the gas-phase oxidative addition NbCp(CO)3 + SiH4 → NbH(SiH3)Cp(CO)3 was studied in ωB97X-D3(BJ), where its transition-state entropy at 298 K and 1 bar (relative to the separated reactants, singlet path, step 2 of 2) equals -150.8 J/(mol K) and its zero-point contribution to the transition-state enthalpy (relative to the separated reactants, singlet path, step 2 of 2) equals 3.7 kJ/mol.

Within ωB97X-D3(BJ), the gas-phase oxidative addition Ru(CH2CHCHCH2)(CO)2 + SiH4 → RuH(CH2CHCHCH2)(SiH3)(CO)2 is found to have a transition-state entropy at 298 K and 1 bar (relative to the separated reactants, singlet path, step 2 of 2) of -159.5 J/(mol K) and a zero-point contribution to the transition-state enthalpy (relative to the separated reactants, singlet path, step 2 of 2) of 9.6 kJ/mol.

the gas-phase ligand exchange SiF4 + AlH(CH3)2 → SiHF3 + Al(CH3)2F was studied in ωB97X-D3(BJ), where its transition-state entropy at 298 K and 1 bar (relative to the separated reactants, singlet path, step 2 of 2) equals -164.7 J/(mol K) and its zero-point contribution to the transition-state enthalpy (relative to the separated reactants, singlet path, step 2 of 2) equals 11.0 kJ/mol.

Within ωB97X-D3(BJ), the gas-phase reaction SiCl(CH3)3 + Si(NH2)4 → Si(CH3)3(NH2) + SiCl(NH2)3 (second reactant: a molecular model of an amino group; surface modeled: silicon nitride) is found to have a transition-state entropy at 298 K and 1 bar (relative to the separated reactants, singlet path, step 2 of 2) of -171.1 J/(mol K) and a zero-point contribution to the transition-state enthalpy (relative to the separated reactants, singlet path, step 2 of 2) of 9.4 kJ/mol.

the gas-phase reaction WF6 + Si(OCH3)(OSiH3)3 → W(CH3O)F5 + SiF(OSiH3)3 (second reactant: a molecular model of a methoxy group; surface modeled: silica) was studied in ωB97X-D3(BJ), where its transition-state entropy at 298 K and 1 bar (relative to the separated reactants, singlet path) equals -221.5 J/(mol K) and its zero-point contribution to the transition-state enthalpy (relative to the separated reactants, singlet path) equals 8.9 kJ/mol.

the ligand-exchange reaction Ir(acac)(CO)2 + SiH2I2 → IrI(CO)2 + SiH2IOC(CH3)(CHC(CH3)(O)) in the gas phase (acac: acetylacetonate) was studied in ωB97X-D3(BJ), where its transition-state entropy at 298 K and 1 bar (relative to the separated reactants, singlet path, step 2 of 2) equals -176.5 J/(mol K) and its zero-point contribution to the transition-state enthalpy (relative to the separated reactants, singlet path, step 2 of 2) equals 0.8 kJ/mol.

the gas-phase formation of WHF5 and BH2F from WF6 and BH3 via ligand exchange was studied in ωB97X-D3(BJ), where its transition-state entropy at 298 K and 1 bar (relative to the separated reactants, singlet path, step 1 of 2) equals -121.3 J/(mol K) and its zero-point contribution to the transition-state enthalpy (relative to the separated reactants, singlet path, step 1 of 2) equals 11.1 kJ/mol.

Within ωB97X-D3(BJ), the gas-phase oxygen transfer WOF4 + CO → WF4 + CO2 is found to have a transition-state entropy at 298 K and 1 bar (relative to the separated reactants, singlet path) of -150.3 J/(mol K) and a zero-point contribution to the transition-state enthalpy (relative to the separated reactants, singlet path) of 6.1 kJ/mol.